PET-OMat-S (machine-learned potential) predicts that Mn4Al3 (I4/mmm, No. 139) (remark: without LO-TO splitting) has a highest Γ-point phonon frequency of 401 cm⁻¹.
WC predicts that InAl4As4Sb (R3m, No. 160) (remark: doubtful: it includes the strain energy of another functional's geometry) has a ΔHf of -0.3 eV per atom.
r2SCAN+rVV10 predicts that Ba3Sr2CaPd3Ag3 (C2, No. 5) ((100) in-plane biaxial strain of +1%) has an atomic volume of 30 A^3/atom.
LDA predicts that TlAgMnSnI6 (R3, No. 146) has a magnetization M of 0.5 μ_B/atom.
PET-MAD-S 1.6 (machine-learned potential) predicts that Li2BeSnSe4 (I-4, No. 82) (under an applied pressure of 1 GPa) has an atomic volume of 23 A^3/atom.
WC gives SiP2O7 (P63/m) a theoretical minimum vertical band gap of 6.066 eV.
r2SCAN gives Cd2SnS2Te (P-3m1, No. 164) a theoretical band gap of 0.0 eV.
EAM (force field) gives Mg4Pt2PdAu (R-3m, No. 166) an elastic stiffness constant C11 of 204.0 GPa, an elastic stiffness constant C12 of 97.08 GPa, an elastic stiffness constant C13 of 66.38 GPa, an elastic stiffness constant C33 of 235.7 GPa and an elastic stiffness constant C44 of 23.99 GPa.